Calculated properties

At the r2SCAN level, LaThB₂N₂ (P2₁/m) shows a mean atomic volume of 13.8 Å^3/atom.